[DFT-r2SCAN] PtSnS2Te2 (P3m1) (remark: doubtful: it includes the strain energy of another functional's geometry): energy of formation = -0.44 eV/atom
[rev-vdW-DF2] BGa₃P₆Sb₂ (No. 25) (remark: doubtful: it includes the strain energy of another functional's geometry): energy of formation = 0.01 eV/atom
[DFT-r2SCAN] Cd₄MgS₅ (No. 119): energy of formation = -0.97 eV/atom
[DFT (LDA)] chalcopyrite Ga2AsP (I-42d): energy of formation = -0.35 eV/atom